Simulation summary

compound, space group, case, theory, remark, result
4H-SiC, P6_3mc, "tellurium incorporated on the carbon sublattice, polytype 4H, cubic (k) C site, charge state +2, direction-averaged, carrier scattering of phonons omitted", r²SCAN + T-matrix and Boltzmann transport, this method missed its lab check on dopants that give free carriers; the defect's scattering is probably a little low, defect concentration for a 10% reduction in lattice thermal conductivity at 300 K 1.1e+18 per cm³; defect concentration for a 50% reduction in lattice thermal conductivity at 300 K 3.4e+19 per cm³
product complex of the gas-phase reaction Al(CH3CH(CH3)O)(CH3)2 + HOSiH2OSiH2OH → Al(OSiH2OSiH2OH)(CH3)2 + CH3CH(CH3)OH, -, singlet; path: proton relay through the neighboring OH; second reactant: a molecular model of a pair of neighbouring silanols; surface modeled: silica, PW6B95-D3(BJ)//ωB97X-D3(BJ), not checked against measurements, "H_rel (298 K, separated reactants as zero) -156.5 kJ mol⁻¹"
substitutional fluorine impurity (F_O) in amorphous In-Ga-Zn-O of composition In:Ga:Zn = 3:1:1, -, "q = +1, μ_3-fluoride, Zn–F = 2.05 Å, In–F = 2.39 and 2.50 Å", r²SCAN, a learned potential made the glass, highest harmonic frequency from a partial Hessian of the defect atoms only 339 cm-1; Bader effective charge of that F -0.81 e
ferroelectric orthorhombic ZrO2, -, "carbon incorporated on the oxygen sublattice, at the 4a Wyckoff position with 3 Zr + 1 O neighbours, average distance 2.23 Å", r²SCAN, -, "distance between C and its nearest neighbor O in the +3 charge state 1.38 Å; C off-site displacement, q = +3 1.58 Å"
product complex of the gas-phase oxygen transfer MoCl4 + N2O → MoOCl4 + N2, -, triplet state, PBE0-D3(BJ)//ωB97X-D3(BJ), not checked against measurements, "H_rel (298 K, separated reactants as zero) -133.3 kJ mol⁻¹"
2H-AlN, -, "phosphorus incorporated on the nitrogen sublattice, charge state 0", r²SCAN, such values missed their lab check, "initial-state N 1s core-level binding energy shift relative to the pristine crystal, averaged over 3 atoms at 3.2 Å from the defect center (lower value of 2 inequivalent site types at that distance) -0.12 eV; mean N 1s BE shift vs. defect-free bulk in the initial-state approximation (7 atoms 3.2 Å from the defect centre, higher-valued of 2 groups at this distance) -0.02 eV; initial-state chemical shift of the nitrogen 1s binding energy for one atom 4.9 Å from the centre of the defect, referenced to the perfect lattice 0.23 eV"
Si substituting for Mo at the (114)[1-10] symmetric tilt grain boundary in C11b MoSi2, -, "most stable site, one antisite atom per 0.81 nm²", r²SCAN, -, nearest-neighbour Si-Si distance of the antisite atom 2.36 Å; shortest Si-Mo bond length at the antisite atom 2.68 Å; Bader charge of the Si antisite -0.04 e; atomic volume of the Si antisite from Voronoi tessellation 14.6 Å³
RuCl3Br → RuCl2Br + Cl (gas phase), -, -, B2GP-PLYP-D3(BJ)//ωB97X-D3(BJ), not checked against measurements; a ground state's spin is unsure, bond dissociation energy at 0 K 2.64 eV
"NEt3 adsorbed on Ru(0001), with a quarter layer of O in hcp hollows (2×2)", -, 0.99 intact molecules per nm², r²SCAN+rVV10, -, shortest bond length between an H atom of the adsorbate and an Ru atom of the surface 1.96 Å; largest C-H bond length change upon adsorption 0.082 Å; largest C-N bond length change upon adsorption -0.051 Å
hydroxylated α-quartz SiO2(0001) surface with a geminal silanol density of 9.7 OH/nm², -, "etch step (*O)2Si(OH)2 + HF(g) → (*O)2SiF(OH) + H2O(g) (HF replacing OH, with a neighbouring group of the surface as the proton's relay), 1.44 nm² surface cell", r²SCAN+rVV10, not checked against measurements, "adsorption energy before reaction (negative if bound) -0.58 eV; net reaction energy including product desorption, relative to the separated reactants -0.12 eV; E(adsorbed products) − E(separated reactants) -0.52 eV; desorption energy of the volatile product 0.41 eV"
gas-phase dissociation TaF5(py) → TaF5 + pyridine, -, py: pyridine, B2GP-PLYP-D3(BJ)//ωB97X-D3(BJ), not checked against measurements, bond dissociation energy at 0 K 1.55 eV
breaking of the Ge-O bond in Ge(OH)3-OH with HF2⁻ as the aqueous etching species, -, "3 additional explicit water molecules, 1 M etchant, associative mechanism", ωB97M-V/SMD//B3LYP-D4, this method missed its lab check, electronic energy of the exit-channel complex relative to the separated-reactant asymptote -94.1 kJ mol⁻¹
"vacancy-compensated Zn-doped wurtzite Al0.75Sc0.25N (Zn on 12.5% of cation sites, vacancies on 4.17% of N sites)", -, "cell and ions relaxed to zero stress, single Al30Sc12Zn6N46 SQS cell", r²SCAN, not checked against measurements, a lattice parameter 3.261 Å; c-axis lattice parameter 5.015 Å
product complex for SiCl3(CH2CH2CH3) + Si(OSiH3)3 → SiCl2(CH2CH2CH3) + SiCl(OSiH3)3 in the gas phase, -, "doublet; second reactant: a molecular model of an E′ centre, which is a threefold Si with an unpaired electron; surface modeled: silica", ωB97M-V//ωB97X-D3(BJ), not checked against measurements, "H_rel (298 K, separated reactants as zero) -54.3 kJ mol⁻¹"
the reaction MoO(NH3)Cl4* → MoO(HCl)(NH2)Cl3* on Mo/N-terminated β-Mo2N(001), -, -, RPBE//rev-vdW-DF2, -, transition-state energy relative to the adsorbed reactant 2.31 eV
am-HfO2 with a surface OH concentration of 6.7 per nm², -, "C atom (bonded to 2 H, O and C) of intact adsorbed BuOH, adsorbate coverage of 0.84 per nm²", HSE06 ΔSCF on r²SCAN+rVV10 geometries, "not checked against measurements; one small patch, and a learned potential made the glass", "core-level C 1s binding-energy shift (relative to C bonded to 2 H, O and C in gaseous BuOH) -0.70 eV"